Calculations on the fcc Rh Σ13(431)/[1̄11] STGB with r2SCAN yield a closest Rh-Rh approach of 2.48 angstrom.